Formula & Symmetry & Theory & Remark & Relaxed volume difference with respect to the rev-vdW-DF2 value [%] \\
\hline
C11b MoSi$_{2}$ & - & optB88-vdW & - & 1.4 \\
alpha-B & R-3m, #166 & optB88-vdW & - & 0.4 \\
fcc Cu & - & optB88-vdW & - & 1.7 \\
Ni & Fm-3m & RPBE & - & 4.9 \\
C40 TaSi2 & P6422 & r²SCAN+rVV10 & - & -1.9 \\
bcc Mo & - & RPBE & - & 2.6 \\
body-centered cubic Nb & - & optB88-vdW & has imaginary modes & 1.1 \\
graphite (C) & P63/mmc & RPBE & - & 48.3 \\
delta-Ni$_{2}$Si & - & r²SCAN+rVV10 & - & -3.4 \\
D022 Al$_{3}$Ta & I4/mmm, #139 & RPBE & - & 2.7 \\
face-centered cubic Pt & - & r²SCAN+rVV10 & - & -2.2 \\
α-Zr & - & RPBE & - & 4.6 \\
fluorite-type NiSi$_{2}$ & - & RPBE & - & 2.3 \\
theta-CuAl2 & I4/mcm & RPBE & - & 3.0 \\
C40 NbSi$_{2}$ & P6$_{4}$22, #181 & RPBE & - & 1.6 \\